Calculations on gaseous NiCl2(py) (name: dichloro(pyridine)nickel) with G0W0@ωB97X-D3(BJ)//ωB97X-D3(BJ) (remark: not checked against measurements) yield a negative of the energy of occupied level 37 relative to vacuum, counted from the highest, degenerate levels grouped of 30.4 eV.